Formula & Symmetry & System & Method & Minimum N-Mo distance [Å] \\
\hline
Mo & Im-3m & Cl-N pair (Cl on Mo's site and interstitial N), 108-site supercell, 2.78 Å apart, sharing no host neighbours, N beside 5 Mo & r2SCAN & 1.93 \\